Simulation summary

the study of a defect (r2SCAN, against HSE06's band edges) run on ScAl3N4 [Pm-3m, no. 221], F at the N position (F_{N}) finished: defect's formation energy in mid-gap, under the growth that favours it = 0.35 eV
the study of a defect (r2SCAN+rVV10, against HSE06's band edges) run on KNa2Sb [Fm-3m, no. 225], H interstitial (H_{i}) finished: defect's formation energy in mid-gap, under the growth that favours it = 1.59 eV
the study of a defect (r2SCAN+rVV10, against HSE06's band edges) run on Bi4GeS7 [P-3m1], interstitial H finished: defect's formation energy in mid-gap, under the growth that favours it = 0.74 eV
the study of a defect (r2SCAN+rVV10, against HSE06's band edges, with one trapped carrier's self-interaction removed) run on Zn3Se2S [Imm2, no. 44], Li at the Zn position (Li_{Zn}) finished: defect's formation energy in mid-gap, under the growth that favours it = -0.12 eV
the study of a defect (r2SCAN, against HSE06's band edges, with one trapped carrier's self-interaction removed) run on NaInO2 [R-3m, no. 166], Ca at the In position (Ca_{In}) finished: defect's formation energy in mid-gap, under the growth that favours it = 0.44 eV
the study of a defect (r2SCAN, against HSE06's band edges, with one trapped carrier's self-interaction removed) run on BeGaAl2GeN5 [Cmc21, no. 36], B at the Ge position (B_{Ge}) finished: defect's formation energy in mid-gap, under the growth that favours it = 1.80 eV
the study of a defect (r2SCAN, against HSE06's band edges) run on ZnInAlTiN4 [Pc], Ni on Ti's site finished: defect's formation energy in mid-gap, under the growth that favours it = 3.17 eV
the study of a defect (r2SCAN, against HSE06's band edges, with one trapped carrier's self-interaction removed) run on NiAs-type BaO, Cs at the Ba position (Cs_{Ba}) finished: defect's formation energy in mid-gap, under the growth that favours it = -0.29 eV